First-principles data

Q: What does r²SCAN+rVV10 give for a top Pd atom (originally bonded to 4 Cl) carrying 2 PMe3 on α-PdCl2(110) surface (1.55 nm² supercell) (remark: a state may be metastable)?
A: The Bader charge of the Pd atom is 0.30 e, the total Bader charge of the ligands is 1.04 e, the outward displacement of the Pd atom is 1.60 Å, the length of the Pd atom's shortest bond to the surface is 2.43 Å and the number of the Pd atom's remaining bonds to the surface is 2.